formula, space group, system, functional, result
Ga24 Ge5 O48 Zr1 (101), "P2/m, monoclinic", -, r2SCAN, VBM depth below vacuum 7.77 eV
ScOsB2, Pnma, (210) surface, r2SCAN, vacuum work function 4.50 eV